DFT results

crystal; space group; system; method; cell volume per atom [A^3/atom]
NbRu2Ni; P4/mmm; -3.6% biaxial strain in the (100) plane; PBEsol; 13.0